First-principles data

Formula  Case  Theory  Remark  Result
bare TiN(100)  one impact of a neutral 5 eV H atom, incident along the normal, on a line that passes 1.08 Å from N at the top and 1.12 Å from Ti 0.2 Å below the top, slab at 0 K  r2SCAN molecular dynamics  one trajectory, not a mean; leaves out the loss to the electrons, which may be larger  max. H depth relative to the highest host atom (positive below, negative above) -0.06 Å; nearest approach of the impinging particle to any nitrogen atom 0.88 Å; nearest approach of the impinging particle to any titanium atom 1.17 Å
amorphous SiO2 with 4.1 Si-CH3 per nm²  one impact of a neutral 5 eV H atom, along the surface normal, aiming point 0.1 Å from the uppermost Si atom, trajectory missing H 1.7 Å above the top by 1.28 Å and C 0.8 Å above the top by 1.40 Å, 0 K slab  r2SCAN molecular dynamics  one trajectory, not a mean; a learned potential made the glass  max. H depth relative to the highest host atom (positive below, negative above) -0.66 Å; nearest approach of the impinging particle to any carbon atom 1.61 Å; nearest approach of the impinging particle to any hydrogen atom 1.33 Å; nearest approach of the impinging particle to any oxygen atom 1.46 Å; nearest approach of the impinging particle to any silicon atom 1.17 Å; maximum recoil energy E_r,max of O slab atoms 0.11 eV